Simulation summary

## TiMoHf₂S₈, nanosheet
GGA-PBE results
work function: 5.74 eV